formula & space group & method & result \\
\hline
monoclinic KNiOs2O8 & C2/m, No. 12 & r2SCAN+U & states at the Fermi level per eV per atom of its element (Ni 3d) 0.087; states at the Fermi level per eV per atom of its element (Os 5d) 0.36; states at the Fermi level per eV per atom of its element (O 2p) 0.11 \\
Ca3MgAu4 & P4/mmm & r²SCAN & states at the Fermi level per eV per atom of its element (Ca 3d) 0.61; states at the Fermi level per eV per atom of its element (Au 5d) 0.046 \\
Ag4Au5Zn & P4/mmm & r²SCAN & states at the Fermi level per eV per atom of its element (Ag 4d) 0.041; states at the Fermi level per eV per atom of its element (Au 5d) 0.083; states at the Fermi level per eV per atom of its element (Zn 3d) 0.006 \\
tetragonal Yb(NH2)2 & I4_1/amd, No. 141 & r²SCAN & states at the Fermi level per eV per atom of its element (Yb 5d) 0.028; states at the Fermi level per eV per atom of its element (Yb 4f) 2.66; states at the Fermi level per eV per atom of its element (N 2p) 0.016; states at the Fermi level per eV per atom of its element (H 1s) 0.007 \\
orthorhombic La3Mn2N5 & Immm, No. 71 & r²SCAN & states at the Fermi level per eV per atom of its element (La 5d) 0.12; states at the Fermi level per eV per atom of its element (La 4f) 0.032; states at the Fermi level per eV per atom of its element (Mn 3d) 0.21; states at the Fermi level per eV per atom of its element (N 2p) 0.15 \\
Zr5Ga2Al & I4/mcm & r²SCAN & states at the Fermi level per eV per atom of its element (Zr 4d) 0.91; states at the Fermi level per eV per atom of its element (Ga 4s) 0.019; states at the Fermi level per eV per atom of its element (Ga 4p) 0.28; states at the Fermi level per eV per atom of its element (Al 3p) 0.23 \\
tetragonal Mg2Pd9Sn & P4/mmm, No. 123 & r²SCAN & states at the Fermi level per eV per atom of its element (Pd 4d) 0.92; states at the Fermi level per eV per atom of its element (Sn 5s) 0.15; states at the Fermi level per eV per atom of its element (Sn 5p) 0.22 \\
hexagonal SrCa2Ga6 & P6/mmm, No. 191 & r²SCAN & states at the Fermi level per eV per atom of its element (Sr 4d) 0.43; states at the Fermi level per eV per atom of its element (Ca 3d) 0.36; states at the Fermi level per eV per atom of its element (Ga 4s) 0.006; states at the Fermi level per eV per atom of its element (Ga 4p) 0.39 \\
tetragonal La4AgIn & P4/mmm, No. 123 & r²SCAN & states at the Fermi level per eV per atom of its element (La 5d) 0.77; states at the Fermi level per eV per atom of its element (La 4f) 0.089; states at the Fermi level per eV per atom of its element (Ag 4d) 0.063; states at the Fermi level per eV per atom of its element (In 5s) 0.023; states at the Fermi level per eV per atom of its element (In 5p) 0.40 \\
hexagonal TbCuIn & P-62m, No. 189 & r²SCAN & states at the Fermi level per eV per atom of its element (Tb 5d) 0.59; states at the Fermi level per eV per atom of its element (Cu 3d) 0.063; states at the Fermi level per eV per atom of its element (In 5s) 0.019; states at the Fermi level per eV per atom of its element (In 5p) 0.27 \\
HoNi4As2 & P42/mnm & r²SCAN & states at the Fermi level per eV per atom of its element (Ho 5d) 0.49; states at the Fermi level per eV per atom of its element (Ni 3d) 0.86; states at the Fermi level per eV per atom of its element (As 4s) 0.021; states at the Fermi level per eV per atom of its element (As 4p) 0.36 \\
tetragonal PrRu2P2 & I4/mmm, No. 139 & r²SCAN & states at the Fermi level per eV per atom of its element (Pr 5d) 0.50; states at the Fermi level per eV per atom of its element (Ru 4d) 0.39; states at the Fermi level per eV per atom of its element (P 3p) 0.20 \\
ErCo4B4 & P42/nmc & r²SCAN & states at the Fermi level per eV per atom of its element (Er 5d) 0.26; states at the Fermi level per eV per atom of its element (Co 3d) 0.51; states at the Fermi level per eV per atom of its element (B 2p) 0.16 \\
hexagonal Mg3Ni2IrIn3 & P-62m, No. 189 & r²SCAN & states at the Fermi level per eV per atom of its element (Ni 3d) 0.56; states at the Fermi level per eV per atom of its element (Ir 5d) 0.34; states at the Fermi level per eV per atom of its element (In 5s) 0.081; states at the Fermi level per eV per atom of its element (In 5p) 0.44 \\
tetragonal Sc4Co4Ge7 & I4/mmm, No. 139 & r²SCAN & states at the Fermi level per eV per atom of its element (Sc 3d) 0.53; states at the Fermi level per eV per atom of its element (Co 3d) 0.89; states at the Fermi level per eV per atom of its element (Ge 4s) 0.019; states at the Fermi level per eV per atom of its element (Ge 4p) 0.21 \\
hexagonal HfNi6Ge4 & P-6m2, No. 187 & r²SCAN & states at the Fermi level per eV per atom of its element (Hf 5d) 1.25; states at the Fermi level per eV per atom of its element (Ni 3d) 0.68; states at the Fermi level per eV per atom of its element (Ge 4s) 0.028; states at the Fermi level per eV per atom of its element (Ge 4p) 0.31 \\
orthorhombic La2NiGe3 & Fmmm, No. 69 & r²SCAN & states at the Fermi level per eV per atom of its element (La 5d) 0.82; states at the Fermi level per eV per atom of its element (La 4f) 0.069; states at the Fermi level per eV per atom of its element (Ni 3d) 0.58; states at the Fermi level per eV per atom of its element (Ge 4s) 0.008; states at the Fermi level per eV per atom of its element (Ge 4p) 0.20 \\
monoclinic AuSb4 & P2_1/c, No. 14 & r2SCAN+rVV10 & states at the Fermi level per eV per atom of its element (Au 5d) 0.15; states at the Fermi level per eV per atom of its element (Sb 5s) 0.056; states at the Fermi level per eV per atom of its element (Sb 5p) 0.34 \\
rhombohedral Ce5Y3N8 & R-3m, No. 166 & r²SCAN & states at the Fermi level per eV per atom of its element (Ce 5d) 0.24; states at the Fermi level per eV per atom of its element (Ce 4f) 1.93; states at the Fermi level per eV per atom of its element (Y 4d) 0.23; states at the Fermi level per eV per atom of its element (N 2p) 0.033 \\
tetragonal SrZn2InSn & I4mm, No. 107 & r²SCAN & states at the Fermi level per eV per atom of its element (Sr 4d) 0.24; states at the Fermi level per eV per atom of its element (Zn 3d) 0.007; states at the Fermi level per eV per atom of its element (In 5s) 0.026; states at the Fermi level per eV per atom of its element (In 5p) 0.35; states at the Fermi level per eV per atom of its element (Sn 5s) 0.020; states at the Fermi level per eV per atom of its element (Sn 5p) 0.24 \\
orthorhombic Pd3Ag13 & Amm2, No. 38 & r²SCAN & states at the Fermi level per eV per atom of its element (Pd 4d) 0.24; states at the Fermi level per eV per atom of its element (Ag 4d) 0.043 \\
tetragonal Cr5Rh & P4/mmm, No. 123 & r²SCAN & states at the Fermi level per eV per atom of its element (Cr 3d) 0.51; states at the Fermi level per eV per atom of its element (Rh 4d) 1.20 \\
MoZn5 & Cmmm & r²SCAN & states at the Fermi level per eV per atom of its element (Mo 4d) 1.14; states at the Fermi level per eV per atom of its element (Zn 3d) 0.012 \\
ScHfRu2 & P4/mmm & r²SCAN & states at the Fermi level per eV per atom of its element (Sc 3d) 0.31; states at the Fermi level per eV per atom of its element (Hf 5d) 0.34; states at the Fermi level per eV per atom of its element (Ru 4d) 0.26 \\